[r²SCAN+U+rVV10] potassium molybdenum chloride (KMoCl₄) [No. 36]: formation enthalpy = -1.6 eV atom⁻¹
[HSE06 with spin-orbit coupling] zinc-blende CdTe [F-43m]: HSE06 lowest direct band gap minus fundamental band gap, both including spin–orbit coupling = 0.00 eV